Computed values

C14 Mg2Y | r²SCAN | net moment: 0.0 μB/atom
AsS4Sc4 (I4/m) | r²SCAN | net moment: 0.0 μB/atom
Y3GeO7 (C2221) | r²SCAN (remark: the magnetic order is undecided) | net moment: 0.1 μB/atom
BeCu2S4Sn (I-42m) | HSE | net moment: 0.0 μB/atom
CuRu2V3O12 (P-1) | r2SCAN+U (remark: the magnetic order is undecided) | net moment: 0.2 μB/atom
tetragonal BMo2 | r²SCAN | net moment: 0.0 μB/atom
orthorhombic GePt | r²SCAN | net moment: 0.0 μB/atom
Ru4Al3B2 (P4/mmm) | r²SCAN | net moment: 0.0 μB/atom
MgOSc3 (Pm-3m) | r²SCAN | net moment: 0.0 μB/atom
Ga4Se7Sn (Pc) | r2SCAN+rVV10 | net moment: 0.0 μB/atom
CoTiO3 (R-3) | r²SCAN | net moment: 0.0 μB/atom
Cs2LiIr(CN)6 (Fm-3m) | r²SCAN | net moment: 0.0 μB/atom
ordered HgTe0.5S0.5 (R3m) | r2SCAN+rVV10 | net moment: 0.0 μB/atom
FeNi6Ti (P4/mmm) | r²SCAN | net moment: 0.7 μB/atom
CsO3TbZn (Cmcm) | r²SCAN (remark: 4f moments left out) | net moment: 0.0 μB/atom
Ca2CuSi (Amm2) | r²SCAN | net moment: 0.0 μB/atom